DFT results

crystal  symmetry  case  measured  functional  remark  result
ordered MgS$_{0.75}$Te$_{0.125}$Se$_{0.125}$  Pm  -  -  GGA-PBEsol  -  avg. distance from Se to its 4 NNs 2.569 Å; avg. distance from Te to its 4 NNs 2.732 Å
SnSiO4  Cmmm  (010) surface, 9.8 Å film  -  HSE06@PBE  -  theoretical band gap 2.91 eV
monoclinic AlNbO4  C2/m  (001) surface, 18.7 Å film  -  GGA-PBE  -  surface energy 0.66 J/m^2
alpha-quartz SiO2  P3121  (0001) surface, 9.1 Å film  bulk SiO2 (quartz, P3121): band gap 9.0 eV (approximate)  GGA-PBE  -  theoretical band gap 3.74 eV
Cu$_{2}$Al$_{3}$(010) surface  C2/m  13.1-Å-thick slab  -  r²SCAN  -  density of electronic states g(E) within roughly 0.2 eV on either side of the Fermi level 0.314 states/eV per atom
Pt$_{2}$Bi$_{3}$Sb  R$\bar{3}$  -  -  PET-MAD-S 1.6 (machine-learned potential)  -  average volume per atom 25.1 Å³ per atom
CuBS$_{2}$  I$\bar{4}$2d  -  -  PET-MAD-S 1.6 (machine-learned potential)  -  average volume per atom 14.1 Å³ per atom
BaRu2P2  I4/mmm  -  -  GGA-PBE  doubtful: it includes the strain energy of another functional's geometry  formation energy per atom -0.94 eV atom⁻¹